DFT results

Calculations on BaRh3Pb2 (P6/mmm) with HISS yield a computed Eg of 0.00 eV.